cristobalite-type BAsO4, (110) biaxial strain, ε_∥ = +1.5%, ε_⊥ = 0 | DFT-PBEsol | theoretical band-gap energy: 4.34 eV
orthorhombic TaW2 (Fmmm, orthorhombic) | DFT-PBE | first-shell Ta bond distance (max.): 2.809 angstrom
tetragonal Pt2CuAl (P4/mmm, tetragonal), +1.2% [001] uniaxial strain | DFT-PBEsol | DOS near E_F (about ±0.2 eV): 0.199 states/eV per atom | Fermi velocity averaged over the Fermi surface: 5.698 10⁵ m/s | strain energy E_s: 0.767 meV/atom | stress along the uniaxial loading direction (positive for tension): 1.689 GPa
CuAu-ordered Ga2AsP (P-4m2) | PET-OMat-S (machine-learned potential) | G_Hill: 42.44 GPa | VRH Young's modulus: 104.7 GPa | elastic constant C11: 129.5 GPa | elastic constant C12: 21.05 GPa | elastic constant C13: 45.54 GPa | elastic constant C33: 106.6 GPa
cubic Al2PAs (F-43m, cubic) | DFT-PBEsol | D_calc: 3.064 g/cm3 | mean NN distance: 2.397 angstrom | lattice parameter along the a axis: 11.15 angstrom
orthorhombic FeB2 (Pnma, orthorhombic), -1% (010) biaxial strain | hybrid DFT (HSE06) | theoretical minimum direct energy gap: 1.384 eV
tetragonal NiPt3Si4 (I4mm, tetragonal) | MACE-MPA-0 (machine-learned potential) | elastic constant C44: 63.56 GPa | ν_VRH: 0.344 | v_L (polycrystal): 5.014 km/s | polycrystalline transverse sound velocity: 2.443 km/s | Debye temperature Θ_D from the average sound velocity: 340.6 K
monoclinic NbCuBr2F (P2/m, monoclinic) | DFT-PBEsol | mean atomic volume: 19.7 Å3/atom
monoclinic YSc4InN6 (Cm, monoclinic) | HSE03 | theoretical band-gap energy: 1.26 eV
GaSbSTe2 (R3m) | PET-OMat-S+D3(BJ) (machine-learned potential) | lowest optical-branch frequency at the BZ center (negative for an imaginary mode): 36.82 cm^-1
Al | DFT (LDA) | DOS near E_F (about ±0.2 eV): 0.392 states/eV per atom | Fermi velocity averaged over the Fermi surface: 15.12 10⁵ m/s
Hf2TiSnS8, nanosheet | DFT (r2SCAN) | theoretical band-gap energy: 0.83 eV
SnGe2 (I4/mmm) | rSCAN | theoretical band-gap energy: 0.00 eV
rhombohedral PtAu (R-3m, rhombohedral), (0001) biaxial strain, ε_∥ = +1.6%, ε_⊥ = 0 | PET-OMAD-S (machine-learned potential) | strain energy E_s: 12.10 meV/atom | average in-plane normal stress (+ tensile, − compressive): 7.188 GPa
CoNi7Ge4Si4 (Pm), -2% biaxial strain in the (010) plane | SevenNet-0 (machine-learned potential) | strain energy E_s: 1.976 meV/atom | average in-plane normal stress (+ tensile, − compressive): -1.281 GPa
hexagonal Mg2Ag3In3 (P-6m2, hexagonal) | DFT (LDA) (remark: without LO-TO splitting) | ω_max(Γ): 267 cm^-1